Neutral interstitial Li in sodium nickel hydride (Na<sub>2</sub>NiH<sub>4</sub>) [I4/mmm] (supercell size: 35 atoms) was studied in r2SCAN+rVV10, where its D(E) averaged from about 0.4 eV below to about 0.4 eV above E<sub>F</sub> equals 0.163 states/eV per atom.